Compound & Method & Remark & Result \\
\hline
a-Si$_{0.67}$Al$_{0.33}$O$_{0.734}$N$_{0.734}$ & r2SCAN & a learned potential made the glass & static dielectric constant 7.93 \\
a-As$_{45}$S$_{50}$Se$_{5}$ & r2SCAN with HSE06's shift & a learned potential made the glass & refractive index at 1550 nm 2.565 \\
amorphous 75.8SiO$_{2}$–17.4B$_{2}$O$_{3}$–6.8Al$_{2}$O$_{3}$ (mol%) & r2SCAN+rVV10 & a learned potential made the glass & density 2.246 g/cm³; Young's modulus 62.5 GPa; mean coordination of the cations 3.72; mean bond length 1.576 Å; formation energy -2.85 eV/atom \\
amorphous In69Zn22Sn9 oxide & r2SCAN & a learned potential made the glass & static dielectric constant 16.2 \\
a-Sb$_{56}$Si$_{13}$Te$_{31}$ & r2SCAN with HSE06's shift & a learned potential made the glass & refractive index at 1550 nm 5.151 \\
amorphous 85.1SiO$_{2}$–10.9K$_{2}$O–4Al$_{2}$O$_{3}$ (mol%) & r2SCAN & a learned potential made the glass & static dielectric constant 5.27 \\
amorphous As40Sb30Te30 & r2SCAN with HSE06's shift & a learned potential made the glass; this method failed a lab check: Tauc gap, between like materials & calculated Tauc gap 0.471 eV \\
amorphous Si oxynitride with 29% N & r2SCAN with HSE06's shift & a learned potential made the glass & calculated Tauc gap 5.09 eV; refractive index at 633 nm 1.622 \\
a-Ge$_{20}$Sb$_{5}$S$_{48}$Te$_{27}$ & r2SCAN with HSE06's shift & a learned potential made the glass & refractive index at 1550 nm 2.746 \\
amorphous 52.3B$_{2}$O$_{3}$–34.6La$_{2}$O$_{3}$–13.1SiO$_{2}$ (mol%) & r2SCAN with HSE06's shift & a learned potential made the glass & refractive index at 633 nm 1.750 \\
Si$_{0.67}$La$_{0.19}$Al$_{0.14}$O$_{0.56}$N$_{0.85}$ glass & r2SCAN+rVV10 & a learned potential made the glass & density 3.818 g/cm³; Young's modulus 148 GPa; mean coordination of the cations 4.62; mean bond length 1.994 Å; formation energy -1.99 eV/atom \\
a-As$_{27}$Ge$_{7}$Te$_{66}$ & a learned potential & - & density 5.411 g/cm³; number density 29.75 atoms/nm³; mean coordination 2.589 \\
a-Ge$_{11}$Si$_{6}$Te$_{55}$Se$_{28}$ & r2SCAN with HSE06's shift & a learned potential made the glass & refractive index at 1550 nm 3.903 \\
a-Sb$_{32}$Ge$_{25}$Ga$_{13}$Se$_{30}$ & r2SCAN with HSE06's shift & a learned potential made the glass & refractive index at 1550 nm 4.600 \\
amorphous Ge35S65 & r2SCAN+D3 & a learned potential made the glass & formation energy -0.274 eV/atom \\
a-P$_{12}$Ge$_{9}$Te$_{41}$S$_{38}$ & r2SCAN+rVV10 & a learned potential made the glass & density 4.057 g/cm³; Young's modulus 18.2 GPa; mean coordination 2.40; mean bond length 2.434 Å; formation energy -0.0498 eV/atom \\